At the MACE-MPA-0 (machine-learned potential) level, Cs2TeI6 (space group Fm-3m) (at 0.5 GPa) (remark: without LO-TO splitting) shows a highest optical phonon frequency at Γ of 150 cm-1.